* ClF₃ adsorption on clean P4_2/mnm SnO₂(110), coverage 0.78 per nm², reacted: split into FCl (on O) and 2 × F (on Sn), 2 Cl-F bonds opened: HSE06-D3//r²SCAN+rVV10 (remark: not checked against measurements; depends on the slab's thickness; other products may be lower) reactive chemisorption energy, gas-phase reference (negative = exothermic) -4.23 eV
* gas-phase dissociative electron attachment e⁻ + CH2=CMeCOOMe → CH3OC(O)CCH2 + CH3⁻, parent molecule: methyl methacrylate: ωB97M-V//ωB97X-D3(BJ) (remark: not checked against measurements) thermochemical threshold Eth(0 K) 4.31 eV
* clean TiN(100), ordered monolayer of the phosphonic acid C2H7O3P (R-PO(OH)2 → RPO3H* + ½ H2, R = ethyl), molecular coverage 3.2 nm⁻², 2 per periodic cell: BEEF-vdW on rev-vdW-DF2 geometries (remark: this kind of calculation missed its lab check; such changes were mostly too negative) ΔΦ 0.47 eV
* Hf site occupied by Al in a stack of amorphous HfO₂ between two TiN(001) contacts with an extra 5.2 O per nm², interface 1, a-HfO₂ side, 5.6 Å from the electrode's surface plane, site bonded to 7 O, 8.6×10¹³ /cm²: DFT-HSE06 (remark: one site in one model) defect charge state in electronic equilibrium with the electrode -1 e, number of electrons the electrode gains from the defect, from Bader analysis -0.36, nearest-neighbor distance of the Al atom, to O 1.85 Å, Bader effective charge of the Al atom (negative = electrons gained) 2.59 e
* clean Cu(111), reaction HfCp(NMe2)3 → Hf(C5H5)(NMe2)2* + NMe2* (HfCp(NMe2)3 = (cyclopentadienyl)tris(dimethylamido)hafnium) at a full inhibitor layer of 1,3-dimethylimidazol-2-ylidene (bound by IMe → C5H7N2* + ½ H2; 3.4 per nm²), cell footprint 1.48 nm², gas pressure set to 10 Pa: transition-state theory on optB88-vdW//r²SCAN+rVV10 (remark: not checked against measurements; a surface atom is drawn up, over an unknown barrier; from a constrained structure, not a true saddle; with estimated vibrations) log10 of the forward rate constant from the adsorbed state (s⁻¹) at 250 °C -20.3
* methylated silica glass (SiCOH) with three Si atoms per methyl group (simulation cell Si₃₀C₁₀O₅₅H₃₀), one Cl2 molecule, diffusion bottleneck in a single cell, its center 1.67 Å from the closest atom of the guest-free glass, closest contact d(Cl–H) = 2.56 Å: transition-state theory on r²SCAN+rVV10 (remark: not checked against measurements; the glass is a bond-switching model; the top is approximate, as no saddle converged; uncertain by an order of magnitude or more; a real film may be far more permeable) decadic logarithm of the gas permeability coefficient in mol·m⁻¹·s⁻¹·Pa⁻¹ for that cell at infinite dilution and 200 °C -14.6, decadic logarithm of the gas permeability coefficient in mol·m⁻¹·s⁻¹·Pa⁻¹ for that cell at infinite dilution and 400 °C -14.7
* gaseous Te(iPr)2, name: diisopropyltellurium: binary-encounter-Bethe (BEB) theory on Hartree-Fock orbitals with an ωB97M-V threshold (remark: not checked against measurements) maximum total ionisation cross section by electron impact 21.6 Å², electron energy E_max at peak ionization cross section 68 eV
* charge-compensated Ni-doped tetragonal Hf₀.₅Zr₀.₅O₂ (P42/nmc) with Ni on 9.38% of cation sites and vacancies on 4.69% of O sites, σ = 0, single SQS configuration, Zr₁₅Hf₁₄Ni₃O₆₁: DFT-PBEsol (remark: the same calculation in r2SCAN+rVV10 missed its lab check; the tetragonal cell is distorted, and is tetragonal only on average) relative energy with respect to the ferroelectric Pca2_1 phase -16.8 meV per formula unit
* scandium trialuminide [#221], molybdenum diffusion via vacancies, substituting for Al, as a complex with a vacant Al site: RPBE on r²SCAN geometries (remark: not checked against measurements) impurity–vacancy binding energy (positive if attractive) 0.11 eV
* the gas-phase addition MoO2Br2 + CH4 → Mo(CH3O)(OH)Br2: transition-state theory with Eckart tunneling on ωB97M-V//ωB97X-D3(BJ) (remark: not checked against measurements; needs a change of spin, so may be far slower; may be far slower at low pressure; a path in another spin may be far faster) log10 k (k in cm³ molecule⁻¹ s⁻¹, 100 °C, singlet path, high-pressure limit) -61.1, log10 k (k in cm³ molecule⁻¹ s⁻¹, 200 °C, singlet path, high-pressure limit) -51.0, log10 k (k in cm³ molecule⁻¹ s⁻¹, 300 °C, singlet path, high-pressure limit) -44.3, log10 k (k in cm³ molecule⁻¹ s⁻¹, 400 °C, singlet path, high-pressure limit) -39.6
* Ta adatom on free-standing h-BN monolayer containing a four-atom nanopore (one N and its three nearest neighbours) with one H attached to each of its 6 rim atoms: r²SCAN+rVV10 (remark: this method missed its lab check) energy of the transition state for crossing the sheet, with the free atom as zero -0.17 eV, energy at the through-sheet saddle point with respect to bulk tantalum 8.13 eV, energy of the penetration transition state referenced to the adatom on the pristine sheet 0.63 eV
* Si dangling bond (backed by two Si and one O) near the interface of SiO2 on Si(001) (model 3), 0.7 Å into the Si from interface 2, total charge 0, reaction: Si• + H2O → Si-OH + H: DFT-HSE06 (remark: one path at one site in one model; the released atom ends up bonded, not free; an end point may not be fully relaxed; more than one step, with one saddle converged; not checked against measurements) apparent reaction barrier measured from the isolated neutral dangling bond and gaseous H₂O 1.14 eV